At the r²SCAN+rVV10 level, HCHO on an otherwise clean Rh(111) surface (coverage 1.01 per nm², intact) shows a shortest adsorbate–surface O–Rh distance of 2.12 Å, a shortest adsorbate–surface C–Rh distance of 2.06 Å, a largest-magnitude change in C-O bond length on adsorption (signed) of 0.186 Å and a largest-magnitude change in C-H bond length on adsorption (signed) of -0.014 Å.